Calculated properties

gaseous AlCl(OH), name: chloro(hydroxo)aluminium by ωB97M-V//ωB97X-D3(BJ) (remark: not checked against measurements) -> vertical ionisation energy (VIE) 8.41 eV, adiabatic ionization energy 7.45 eV, vertical electron affinity 1.53 eV, EA_ad 2.05 eV, vertical electron detachment energy of the anion 2.58 eV
InGaZnO4 (P2/m, monoclinic), zinc divacancy, Ga and Zn ordered in rows, charge -1, spin 1/2, about C1 symmetry, nucleus: Ga with 4 O at 1.83 to 1.88 Å, 3.96 Å from the atom with the most spin by DD-PBE0 on HSE06 geometries (remark: the isotropic part lacks core polarization) -> A_iso(⁶⁹Ga) 0.52 MHz, anisotropic part (A∥ − a_iso)/2 of the ⁶⁹Ga hyperfine interaction 0.50 MHz
hexafluoroacetylacetone (enol) adsorbed on hydroxylated bixbyite Y2O3(111), with 3.1 bridging OH per nm², coverage 0.52 per nm², reacted: split into C5HO2F6 (on Y) and H (on O), 1 O-H bond opened by r²SCAN+rVV10 (remark: not checked against measurements; other products may be lower) -> reactive adsorption energy E_ads vs. gas-phase adsorbate (more negative = stronger binding) -3.04 eV
Al-doped m-Hf0.75Zr0.25O2 (P21/c), 12.5 cat% Al, with 3.12% compensating O vacancies, zero pressure, one Hf21Zr7Al4O62 SQS by r²SCAN+rVV10 (remark: not checked against measurements) -> VRH bulk modulus 201 GPa, G_VRH 82 GPa
polar orthorhombic (Pca21) HfO2 with Dy on 6.25% of the cation sites and compensating vacancies on 1.56% of the O sites, stress-free, one quasi-random Hf30Dy2O63 cell, uniform polarization reversal through the tetragonal structure by DFT (r2SCAN) (remark: the same calculation in r2SCAN+rVV10 missed its lab check; the tetragonal structure is distorted; real films switch at far lower fields) -> intrinsic coercive field from the maximum slope of the switching path, forward 15.9 MV/cm, Ec (intrinsic, max. path slope, backward) 12.0 MV/cm
polar orthorhombic ZrO2 whose cation sites are 6.25% Gd and 6.25% Sc, with 3.12% of the O sites vacant to compensate, stress-free, one SQS (Zr28Gd2Sc2O62), homogeneous switching, polar layers become spacers and spacers become polar by r²SCAN+rVV10 (remark: this method missed its lab check; a more distorted form of the stress-free polar phase is lower; real films switch at far lower fields) -> intrinsic coercive field from the maximum slope of the switching path, forward 5.2 MV/cm, Ec (intrinsic, max. path slope, backward) 3.1 MV/cm
dissociation of MoO(HCl)(NH)* into MoO(NH)* and HCl* on Mo/N-terminated β-Mo2N(001) by harmonic transition-state theory on r²SCAN+rVV10//rev-vdW-DF2 (remark: the same calculation in rev-vdW-DF2 missed its lab check on barriers; the barrier may be far too high, as the path may not begin at the reactant's lowest pose; only an estimate, as no saddle converged) -> base-10 logarithm of the forward reaction rate constant in s⁻¹ at 200 °C 2.1, base-10 logarithm of the forward reaction rate constant in s⁻¹ at 300 °C 4.0, base-10 logarithm of the forward reaction rate constant in s⁻¹ at 400 °C 5.2, log₁₀(k_−1/s⁻¹), reverse step, per site with θ = 1 for each reacting adsorbate, T = 300 °C 2.7
gaseous SiO(OH)2, name: dihydroxooxosilicon by binary-encounter-Bethe (BEB) theory on Hartree-Fock orbitals with an ωB97M-V threshold (remark: not checked against measurements) -> total ionization cross section at an incident electron energy of 100 eV 7.37 Å², total ionization cross section at an incident electron energy of 200 eV 6.29 Å², total ionization cross section at an incident electron energy of 500 eV 3.91 Å², total ionization cross section at an incident electron energy of 1000 eV 2.42 Å²
amorphous Ta2O5 with 4.7 OH per 100 Å² of surface, reaction MoCl5 → MoCl4* + Cl* at a full inhibitor layer of butanethiol (bound by BuSH + OH* → C4H9S* + H2O; 3.1 per nm²), 1.27 nm² supercell by r²SCAN+rVV10 (remark: an unconfirmed saddle; one patch of a glass that a learned potential made; the slab has a lower form) -> reacting Mo–O bond distance at the saddle point 2.14 Å, reacting Cl–Ta bond distance at the saddle point 3.14 Å, reacting Mo–Cl bond distance at the saddle point 2.51 Å
Si (001) (2×1 phase, H-capped elsewhere), band of the Ge-B stretch of BH2 bonded to Ge and Si (mixed with the Si-B stretch of BH2 bonded to Ge and Si; motion of the slab's own bonds; one mode per cell) at the reacting site after the step B2H6(g) → BH3* + BH3(g) (at the two atoms of one dimer (bare Si and bare Ge)), cell area 2.4 nm² by r²SCAN+rVV10 (remark: not checked against measurements; this method's intensities are noisy on Si and Ge, and weak ones by twofold or more; the product may have lower forms) -> infrared intensity per cell for polarization perpendicular to the surface 0.3 km/mol
metathesis reaction SiH(CH3)3 + Zn(C2H5)2 → SiH(CH2CH3)(CH3)2 + Zn(C2H5)(CH3) in the gas phase by ωB97X-D3(BJ) -> activation entropy at 298 K and 1 bar relative to the separated reactants on the singlet surface -182.3 J/(mol K), zero-point energy correction to the activation enthalpy from separated reactants (singlet pathway) 3.1 kJ/mol
gas-phase reaction Ge(NH2)2(NMe2)2 → Ge(NH2)2(NMe2) + NMe2 by r²SCAN-D4//PBE0-D3(BJ) (remark: not checked against measurements) -> reaction enthalpy for bond cleavage at 298 K 266.8 kJ/mol